Simulation summary

According to r2SCAN meta-GGA, LiYbInPb intermetallic in Pmmm has a net moment of 0.00 μB per atom. According to r2SCAN meta-GGA, the thallium cadmium bromide TlCdBr$_3$ in Pnma has a net moment of 0.00 μB per atom.